Simulation summary

[rev-vdW-DF2] scission of chemisorbed SiHF into adsorbed SiH and adsorbed F on CsCl-type RuSi(110) with Ru/Si termination (remark: the saddle has no imaginary mode on a rigid slab): length of the breaking F-Si bond in the transition state = 2.51 Å, Bader charge on the adsorbate in the transition state (net) = -0.32 e, change in forward activation energy on including zero-point energy = -0.03 eV